DFT results

## gaseous AlFBr2, name: dibromofluoroaluminium
ωB97M-V//ωB97X-D3(BJ) results
Br 4p weight in the hole orbital created by vertical ionization: 98 %
rms radius of the hole orbital for vertical ionization: 2.3 Å

## gaseous POBr, name: bromooxophosphorus
ωB97M-V//ωB97X-D3(BJ) results
Br 4p weight in the hole orbital created by vertical ionization: 36 %
O 2p weight in the hole orbital created by vertical ionization: 33 %
P 3s weight in the hole orbital created by vertical ionization: 14 %
P 3p weight in the hole orbital created by vertical ionization: 13 %
rms radius of the hole orbital for vertical ionization: 1.8 Å

## gaseous BrCN, name: cyanogen bromide
ωB97M-V//ωB97X-D3(BJ) results
Br 4p weight in the hole orbital created by vertical ionization: 57 %
N 2p weight in the hole orbital created by vertical ionization: 32 %
C 2p weight in the hole orbital created by vertical ionization: 10 %
rms radius of the hole orbital for vertical ionization: 1.7 Å

## gaseous SiBr3, name: tribromosilyl radical
ωB97M-V//ωB97X-D3(BJ) results
Br 4p weight in the hole orbital created by vertical ionization: 44 %
Si 3p weight in the hole orbital created by vertical ionization: 30 %
Si 3s weight in the hole orbital created by vertical ionization: 22 %
vacated-MO fraction outside the free atoms' occupied AO shells (vertical ionization): 4 %
rms radius of the hole orbital for vertical ionization: 2.1 Å